Computed values

| Crystal | Case | Method | Remark | Result |
|---|---|---|---|---|
| amorphous GaZnO_x (Ga/Zn = 2/1) | Ga atom (bonded to 5 O; to 4 O without the defect; 2.40 Å from the defect) at interstitial H (charge +1; as a hydroxyl; nearest metals Ga at 2.3 Å, Ga at 2.4 Å, Ga at 2.6 Å, Ga at 3.3 Å and Ga at 3.3 Å) | r2SCAN | such values missed their lab check; a learned potential made the glass | quadrupole coupling C_Q of ⁷¹Ga -10.8 MHz; field-gradient asymmetry η 0.55 |
| Pca21-phase Hf0.5Zr0.5O2 with lanthanum on 6.25% of its cation sites, 1.56% of its O sites vacant to compensate and a further 1.56% vacant without compensation | stress-free boundary conditions, one quasirandom Hf15Zr15La2O62 simulation cell, whole-cell polarization switching that swaps polar and spacer layers | PBEsol | not checked against measurements | switching barrier 56.1 meV per formula unit; energy of the reversed state relative to the start, with the dopants left in place 32.4 meV per formula unit; spontaneous polarization (half the charge switched along c) 47.1 μC/cm² |
| substitutional Ge on an Ga site near the amorphous Al2O3/amorphous InGa3Zn2O8 interface | 0.6 Å deep in the a-InGa3Zn2O8 layer measured from interface 1, bonded to 4 O | HISS | one site in one model; the same calculation in HSE06 missed its lab check | effective correlation energy U (charge 0) -1.41 eV |
| aluminum nitride (AlN) | complex formed by Ge substituting for Al and Ti substituting for Al, charge +1, spin 1/2, about Cs symmetry, nucleus: Ge with 4 N at 1.86 to 1.89 Å, part of the defect, 3.24 Å from the atom with the most spin | r2SCAN on HSE06 geometries | - | quadrupole coupling eQVzz/h of ⁷³Ge 10.1 MHz; net spin on the atom (in its Voronoi cell) 0.016 electrons |